First-principles data

[r²SCAN] IrTaSi in No. 62, Ag-for-Ta substitution (Ag_{Ta}), 12.5% Ag: near-Fermi-level density of states (DOS, window half-width ≈ 0.4 eV) = 0.370 states/eV per atom
[PBEsol] Zr3Ta4C7 in C2/m, Ti substituting for Zr (site 1 of 2), 1 in 9: near-Fermi-level density of states (DOS, window half-width ≈ 0.4 eV) = 0.276 states/eV per atom
[r²SCAN] Pd3HfSc2Ge3 in No. 38, neutral Ge vacancy defect (Vac_{Ge}) (next to 2 Hf, 3 Pd and 4 Sc), 36-atom cell: near-Fermi-level density of states (DOS, window half-width ≈ 0.4 eV) = 0.519 states/eV per atom
[SG4] GaPtRh2Sc4 in No. 166: near-Fermi-level density of states (DOS, window half-width ≈ 0.4 eV) = 0.562 states/eV per atom
[r²SCAN] hexagonal Mn3Ge in No. 194, Zn-for-Ge substitution (Zn_{Ge}), 1 in 6: near-Fermi-level density of states (DOS, window half-width ≈ 0.4 eV) = 0.736 states/eV per atom, spin polarization near the Fermi level = -38.14 %, net spin magnetization integrated over the cell = 63.34 μ_B, maximum local spin moment = 3.646 μ_B
[HSE12] Pt2Si in No. 157, Al-for-Pt substitution (Al_{Pt}) (11-fold site), 1 in 18: near-Fermi-level density of states (DOS, window half-width ≈ 0.4 eV) = 0.133 states/eV per atom
[LDA] MnV2Ti in No. 71, neutral Ti-on-vanadium antisite (Ti_{V}), 36-atom cell: near-Fermi-level density of states (DOS, window half-width ≈ 0.4 eV) = 1.052 states/eV per atom
[HISS] In2Sc4O in No. 139: near-Fermi-level density of states (DOS, window half-width ≈ 0.4 eV) = 0.330 states/eV per atom
[GAM] Ga2FeZr6 in No. 189: near-Fermi-level density of states (DOS, window half-width ≈ 0.4 eV) = 1.140 states/eV per atom
[HSE06] Bi4Ti3Ca in No. 69, Zr-for-Ca substitution (Zr_{Ca}), 1 in 4: near-Fermi-level density of states (DOS, window half-width ≈ 0.4 eV) = 0.332 states/eV per atom
[HSE03] In3Te4 in No. 166, Ge-for-In substitution (Ge_{In}) (site 1 of 2), 1 in 12: near-Fermi-level density of states (DOS, window half-width ≈ 0.4 eV) = 0.201 states/eV per atom
[PBEsol] Sc3Te4 in No. 55, neutral native Te interstitial (Te_{i}), 28-atom cell: near-Fermi-level density of states (DOS, window half-width ≈ 0.4 eV) = 0.321 states/eV per atom